DFT results

SiGe7 (space group P3m1), P substituting for Ge (site 6 of 7), 1 in 63 by LDA => calculated HOMO-LUMO energy gap ΔE$_{HL}$ 0.000 eV
MoSSe (space group P$\bar{6}$m2, hexagonal), P on the Se site (PSe), 1-in-8 replacement by HSE06 => calculated HOMO-LUMO energy gap ΔE$_{HL}$ 0.000 eV
HgZnSe$_{2}$ (space group P3m1, trigonal), Bi on the Se site (BiSe) (next to 3 Hg and 1 Zn), 1-in-16 replacement by r2SCAN (remark: doubtful: the moment doesn't fit the electron count, so bands are partly filled on this k-mesh) => calculated HOMO-LUMO energy gap ΔE$_{HL}$ 0.000 eV
Mo$_{2}$S$_{2}$SeTe (space group P3m1, trigonal), neutral Se vacancy (VSe), supercell of 24 atoms by rev-vdW-DF2 => calculated HOMO-LUMO energy gap ΔE$_{HL}$ 0.000 eV
orthorhombic YNiO$_{3}$ by HSE06 => calculated HOMO-LUMO energy gap ΔE$_{HL}$ 0.000 eV, largest local spin magnetic moment μ$_{spin}$ 1.164 Bohr magnetons [experiment: YNiO3 (monoclinic perovskite, P21/c): ordered moment = 0.7 μB (for Ni, Ni4+ site of charge-disproportionated structure)]
ReSTe (space group I$\bar{4}$m2, tetragonal), neutral S vacancy (VS), supercell of 24 atoms by PBE0 (remark: doubtful: the step to a band edge, which was taken from another method's bands, may not hold here) => calculated HOMO-LUMO energy gap ΔE$_{HL}$ 0.000 eV
SnSi$_{5}$Ge$_{6}$ (space group Pmm2, orthorhombic), neutral Sn self-interstitial ($\mathrm{Sn_{i}}$), supercell of 24 atoms by PBE => calculated HOMO-LUMO energy gap ΔE$_{HL}$ 0.000 eV
In$_{3}$Ga$_{3}$As$_{5}$Sb (space group P3m1, trigonal) by HSE06 => calculated HOMO-LUMO energy gap ΔE$_{HL}$ 0.067 eV
In$_{2}$SbBi (space group R3m, rhombohedral), +0.8% in-plane biaxial strain, (0001)-oriented (pseudocubic {111}) by LDA => calculated HOMO-LUMO energy gap ΔE$_{HL}$ 0.000 eV
2H-SnS$_{2}$, N on the S site (NS), +1.6% (0001) epitaxial strain, dopant fraction 1/18 by HSE06@PBE => calculated HOMO-LUMO energy gap ΔE$_{HL}$ 1.262 eV, total spin moment per cell 1 Bohr magnetons, largest local spin magnetic moment μ$_{spin}$ 0.276 Bohr magnetons
TaNb$_{5}$Sb$_{6}$ (space group Cm, monoclinic) by mBJ => calculated HOMO-LUMO energy gap ΔE$_{HL}$ 0.000 eV
Li2MgSi (space group P-43m), Pt substituting for Li (site 1 of 3), 1 in 16 by PBEsol => calculated HOMO-LUMO energy gap ΔE$_{HL}$ 0.000 eV